Simulation summary

When dicarbonyl(methylcyclopentadienyl)(nitrosyl)molybdenum adsorbed on a full inhibitor layer of (dimethylamino)trimethylsilane (bound by SiMe3(NMe2) → SiC5H14N* + ½ H2; 2.0 per nm²), less one molecule per cell, on bare Mo(110) (1.54 nm² cell) is calculated with transition-state theory on r2SCAN+rVV10 (remark: not checked against measurements; the adsorbed molecule has taken so much charge that it has all but reacted; with estimated vibrations), the Arrhenius E<sub>a</sub> for molecular desorption at 250 °C is 6.95 eV, the log10 of the desorption prefactor of the molecularly adsorbed species in s⁻¹ at 250 °C is 21.4, the log10(k<sub>des</sub>/s⁻¹) for molecular desorption at 150 °C is -61.5, the log10(k<sub>des</sub>/s⁻¹) for molecular desorption at 250 °C is -45.6 and the log10(k<sub>des</sub>/s⁻¹) for molecular desorption at 350 °C is -34.9. We ran r2SCAN+rVV10 on the band of the antisymmetric Mo-Cl stretch of Cl bonded to Mo (mixed with the skeletal bend at Mo bonded to four Cl and N; one mode per cell) at the reacting site before the step N-MoCl4* + NH3 → N-MoCl3(NH2)* + HCl (earlier: MoCl5 binds at N-H and loses Cl as HCl; one surface proton had also moved) on β-Si<sub>3</sub>N<sub>4</sub>(0001) (NH<sub>2</sub>: 6.0 nm⁻², NH: 6.0 nm⁻²) (1.5 nm² cell) (remark: less sure, as it couples to atoms that were held) and found that its relative weight of the specified vibration in the band is 69 %.